* alpha-Al2O3, Y_Al–Y_Al center, charge-state-specific ground-state geometry: DD-r2SCAN (remark: not checked against measurements) lowest eigenvalue of the elastic dipole tensor in charge state 0 (positive for lattice expansion) 27.0 eV, middle principal value of the elastic dipole tensor Pij at q = 0 (positive = expands the crystal) 51.9 eV, largest principal value of the elastic dipole tensor in charge state 0 (positive for lattice expansion) 54.0 eV
* cubic Y2O3 in Ia-3, interstitial In, in the lowest form on its migration path: DFT-HSE06 (remark: not checked against measurements) lowest eigenvalue of the elastic dipole tensor in charge state +1, with the Fermi level at the VBM (positive for lattice expansion) 14.2 eV, middle of the three eigenvalues of the elastic dipole P, charge state q = +1, Fermi level pinned at the VBM, P > 0 for expansion 14.2 eV, largest principal value of the elastic dipole tensor in charge state +1 with the Fermi level at the VBM (positive for lattice expansion) 25.6 eV
* CuAu-type In0.5Ga0.5As, Te_As–Va_In center, ordered alloy, lowest-energy configuration for each charge state: DFT-r2SCAN (remark: the spin is unsure; not checked against measurements) lowest eigenvalue of the elastic dipole tensor in charge state 0 (positive for lattice expansion) -7.5 eV, middle principal value of the elastic dipole tensor Pij at q = 0 (positive = expands the crystal) -6.4 eV, largest principal value of the elastic dipole tensor in charge state 0 (positive for lattice expansion) -1.0 eV
* zinc-blende InP in F-43m, Cd on In's site next to S on P's site, in its lowest form at each charge: DD-r2SCAN lowest eigenvalue of the elastic dipole tensor in charge state 0 (positive for lattice expansion) 0.0 eV, middle principal value of the elastic dipole tensor Pij at q = 0 (positive = expands the crystal) 0.3 eV, largest principal value of the elastic dipole tensor in charge state 0 (positive for lattice expansion) 0.3 eV
* monoclinic HfO2 in P21/c, S on O's site next to Sn on Hf's site, in its lowest form at each charge: DFT-HSE06 (remark: not checked against measurements) lowest eigenvalue of the elastic dipole tensor in charge state 0 (positive for lattice expansion) 1.7 eV, middle principal value of the elastic dipole tensor Pij at q = 0 (positive = expands the crystal) 16.7 eV, largest principal value of the elastic dipole tensor in charge state 0 (positive for lattice expansion) 20.2 eV
* wurtzite AlN in P6_3mc, no. 186, Be_Al–C_N center, charge-state-specific ground-state geometry: DFT-HSE06 (remark: not checked against measurements) lowest eigenvalue of the elastic dipole tensor in charge state -1, with the Fermi level at the VBM (positive for lattice expansion) -6.1 eV, middle of the three eigenvalues of the elastic dipole P, charge state q = -1, Fermi level pinned at the VBM, P > 0 for expansion 4.9 eV, largest principal value of the elastic dipole tensor in charge state -1 with the Fermi level at the VBM (positive for lattice expansion) 4.9 eV
* alpha-quartz SiO2 in P3_221, no. 154, Va_Si–H_i center, charge-state-specific ground-state geometry: DFT-r2SCAN (remark: the supercell may bias an open shell's anisotropy; depends on the cell's size; not checked against measurements) lowest eigenvalue of the elastic dipole tensor in charge state 0 (positive for lattice expansion) -21.7 eV, middle principal value of the elastic dipole tensor Pij at q = 0 (positive = expands the crystal) 6.2 eV, largest principal value of the elastic dipole tensor in charge state 0 (positive for lattice expansion) 14.4 eV
* Si-I, Se_Si–Se_Si center, charge-state-specific ground-state geometry: DFT-HSE06 lowest eigenvalue of the elastic dipole tensor in charge state 0 (positive for lattice expansion) 3.8 eV, middle principal value of the elastic dipole tensor Pij at q = 0 (positive = expands the crystal) 3.8 eV, largest principal value of the elastic dipole tensor in charge state 0 (positive for lattice expansion) 8.0 eV
* cubic diamond (C), S_C–S_C center, charge-state-specific ground-state geometry: DD-r2SCAN lowest eigenvalue of the elastic dipole tensor in charge state 0 (positive for lattice expansion) 30.8 eV, middle principal value of the elastic dipole tensor Pij at q = 0 (positive = expands the crystal) 30.8 eV, largest principal value of the elastic dipole tensor in charge state 0 (positive for lattice expansion) 74.9 eV
* wurtzite ZnO in P63mc, Ag on Zn's site next to F on O's site, in its lowest form at each charge: DFT-HSE06 (remark: not checked against measurements) lowest eigenvalue of the elastic dipole tensor in charge state +1, with the Fermi level at the VBM (positive for lattice expansion) 6.2 eV, middle of the three eigenvalues of the elastic dipole P, charge state q = +1, Fermi level pinned at the VBM, P > 0 for expansion 10.6 eV, largest principal value of the elastic dipole tensor in charge state +1 with the Fermi level at the VBM (positive for lattice expansion) 14.2 eV
* sinoite (Si2N2O), point defect Pd_i, ground-state configuration along the migration path: DFT-r2SCAN (remark: a rival form or path lies close; the supercell may bias an open shell's anisotropy; not checked against measurements) lowest eigenvalue of the elastic dipole tensor in charge state +1, with the Fermi level at the VBM (positive for lattice expansion) -2.9 eV, middle of the three eigenvalues of the elastic dipole P, charge state q = +1, Fermi level pinned at the VBM, P > 0 for expansion 0.3 eV, largest principal value of the elastic dipole tensor in charge state +1 with the Fermi level at the VBM (positive for lattice expansion) 3.4 eV
* bixbyite In2O3 in Ia-3, Mo on In's site next to interstitial O, in its lowest form at each charge: DFT-r2SCAN (remark: not checked against measurements) lowest eigenvalue of the elastic dipole tensor in charge state +1, with the Fermi level at the VBM (positive for lattice expansion) -1.8 eV, middle of the three eigenvalues of the elastic dipole P, charge state q = +1, Fermi level pinned at the VBM, P > 0 for expansion 3.2 eV, largest principal value of the elastic dipole tensor in charge state +1 with the Fermi level at the VBM (positive for lattice expansion) 5.1 eV
* Ge-I, Al_Ge–P_Ge center, charge-state-specific ground-state geometry: DD-r2SCAN lowest eigenvalue of the elastic dipole tensor in charge state 0 (positive for lattice expansion) -1.4 eV, middle principal value of the elastic dipole tensor Pij at q = 0 (positive = expands the crystal) -1.1 eV, largest principal value of the elastic dipole tensor in charge state 0 (positive for lattice expansion) -1.1 eV
* rock-salt MgO, B_Mg–Ti_Mg center, charge-state-specific ground-state geometry: DFT-HSE06 (remark: the supercell may bias an open shell's anisotropy; not checked against measurements) lowest eigenvalue of the elastic dipole tensor in charge state +1, with the Fermi level at the VBM (positive for lattice expansion) 3.6 eV, middle of the three eigenvalues of the elastic dipole P, charge state q = +1, Fermi level pinned at the VBM, P > 0 for expansion 7.2 eV, largest principal value of the elastic dipole tensor in charge state +1 with the Fermi level at the VBM (positive for lattice expansion) 10.3 eV
* ZB GaAs, C_As–Li_i center, charge-state-specific ground-state geometry: DFT-HSE06 lowest eigenvalue of the elastic dipole tensor in charge state 0 (positive for lattice expansion) -9.7 eV, middle principal value of the elastic dipole tensor Pij at q = 0 (positive = expands the crystal) -8.8 eV, largest principal value of the elastic dipole tensor in charge state 0 (positive for lattice expansion) -8.8 eV
* 4H-SiC, Va_C–Va_Si center, charge-state-specific ground-state geometry: DD-r2SCAN (remark: not checked against measurements) lowest eigenvalue of the elastic dipole tensor in charge state -1, with the Fermi level at the VBM (positive for lattice expansion) -7.6 eV, middle of the three eigenvalues of the elastic dipole P, charge state q = -1, Fermi level pinned at the VBM, P > 0 for expansion 0.1 eV, largest principal value of the elastic dipole tensor in charge state -1 with the Fermi level at the VBM (positive for lattice expansion) 6.2 eV